DFT results

crystal; space group; method; heat of formation [eV per atom]
BaTiF6; Fm-3m; PET-MAD-S 1.6 (machine-learned potential); -3.92
CaIrAs; P-6m2; rMS-RPBEl; -0.64